Calculated properties

At the PBE+D3(BJ) level, Ti substituting for Zr in ZrCl3 in P63/mcm (16.7% Ti) shows a spin polarisation near the Fermi level of 36.73 %.
According to LDA, a GeO4Si(001) slab in P-42_1m, no. 113 (11.2 Å slab) has an ionization potential of 6.75 eV.
At the PET-MAD-S 1.6 (machine-learned potential) level, a Ba3GaN3(0001) slab in P6_3/m, no. 176 (8.5 Å slab) shows a surface energy of 0.49 J/m².
At the r²SCAN level, GePdTi in P31m, no. 157 shows a density of states within about 0.4 eV of the Fermi level of 0.572 states/eV per atom.
At the MACE-MPA-0 (machine-learned potential) level, CrTiHfN3 in I4mm (remark: without LO-TO splitting) shows a highest zone-center phonon frequency of 523 cm⁻¹.
At the PBE level, the (110) surface of B2 RuAl in Pm-3m (12.6 Å film) shows a work function of 4.84 eV.
According to PBEsol, KPt2Se3 in R-3m, no. 166 has a formation energy of -0.62 eV per atom.
According to PBE, the (100) surface of ZrO2 in P42/nmc (7.2 Å film) has an ionization potential of 5.85 eV.
At the PET-OMat-S (machine-learned potential) level, the Ge_Al defect (next to 9 Al and 3 Mo) in Al5Mo in P-1, no. 2 (1 in every 30 substituted) shows a substitution energy of 0.63 eV.
Experiment gives InTe (I4/mcm) a density of 6.29 g/cm³ (298 K). According to PBE+D3(BJ), indium monotelluride in R3m, no. 160 has a lattice constant a of 4.326 Å, a lattice constant c of 26.04 Å, a density of 5.721 g/cm³, a mean distance to the nearest neighbour of 2.825 Å and a mean spacing of the layers of 8.681 Å.
According to PBEsol, the v_Yb^× defect in C6Yb in P6_3/mmc, no. 194 (calculated in a cell of 56 atoms) has a mean outward shift of the defect site's first shell of neighbours of 0.003 Å and a largest shift of a host atom of 0.138 Å.
At the PBE+D3(BJ) level, the v_Nb^× defect in MoNbSSe3 in P3m1, no. 156 (calculated in a cell of 24 atoms) shows a mean outward shift of the defect site's first shell of neighbours of -0.008 Å and a largest shift of a host atom of 0.060 Å.
At the PBEsol level, Ca3O4Sr in R-3m, no. 166 shows a formation energy of -2.99 eV per atom.
At the r²SCAN level, a sheet of HfNI in R-3m (1 layer) shows an electron affinity of 4.02 eV.
According to HSE06@PBE, the (11-20) surface of Ga2AlAs3 in P3m1 (4.1 Å film) has a theoretical smallest direct gap of 2.438 eV.
According to PBE+D3(BJ), a monoclinic gallium oxide(100) slab (17.9 Å slab) (remark: doubtful: it includes the strain energy of another functional's geometry) has a surface energy of 0.84 J/m².
In the lab, the (110) surface of Pd (Fm-3m) shows a work function of 5.07 eV (single crystal, (110) face, recommended from several methods). At the LDA level, a palladium(110) slab in Fm-3m, no. 225 (12.3 Å slab) shows a work function of 5.26 eV.
According to PBE, CNNbTi in I-4m2, no. 119 has a density of states within about 0.4 eV of the Fermi level of 0.351 states/eV per atom.
At the revPBE level, H4HfTi in R-3m, no. 166 shows a density of states within about 0.4 eV of the Fermi level of 0.386 states/eV per atom.
At the HSE06@PBE level, a hafnium germanate(100) slab in I-4m2, no. 119 (5.8 Å slab) shows a theoretical band gap of 4.04 eV.
As measured, K (bcc, Im-3m) has a mean surface energy of 0.149 J/m². At the PBE level, the (0001) surface of hcp K in P63/mmc (3.9 Å film) shows a surface energy of 0.10 J/m².
According to PBE, an anti-CdI2-type silver subfluoride(10-10) slab (5.1 Å slab) has a work function of 5.96 eV.
According to PBE+D3, the v_Li^× defect in HgLi in R-3m, no. 166 (lithium-rich, 32 atoms/cell) (remark: doubtful: it includes the strain energy of another functional's geometry) has a formation energy of 1.02 eV.
According to PET-MAD-S 1.6 (machine-learned potential), Ca4Hf3Te12Zr in P-1, no. 2 has a bulk modulus of 45 GPa.